Au2TiF6 (P-31m)
functional: PET-MAD-S 1.6+D3(BJ) (machine-learned potential)
remark: without LO-TO splitting
ω$_{max}$(Γ): 619 cm^-1

strontium hexaboride (Pm$\bar{3}$m)
functional: r²SCAN
remark: without LO-TO splitting
ω$_{max}$(Γ): 1208 cm^-1

LaAlS3 (R-3c)
functional: MACE-MPA-0+D3(BJ) (machine-learned potential)
remark: without LO-TO splitting
ω$_{max}$(Γ): 382 cm^-1

Sr$_2$InAg$_4$Ga$_3$ (P$\bar{4}$m2)
functional: PET-OMAD-S (machine-learned potential)
remark: without LO-TO splitting
ω$_{max}$(Γ): 188 cm^-1

W$_2$Hf$_3$C$_5$ (R$\bar{3}$m)
functional: PET-OMat-S (machine-learned potential)
remark: without LO-TO splitting
ω$_{max}$(Γ): 685 cm^-1

Cs$_2$HI (P4/mbm)
functional: r²SCAN
remark: without LO-TO splitting
ω$_{max}$(Γ): 607 cm^-1

TiTaCo$_3$Ni (R3m)
functional: PET-OMat-S (machine-learned potential)
remark: without LO-TO splitting
ω$_{max}$(Γ): 377 cm^-1

Al4ZrNbO10 (Amm2)
functional: SevenNet-l3i5 (machine-learned potential)
remark: without LO-TO splitting
ω$_{max}$(Γ): 815 cm^-1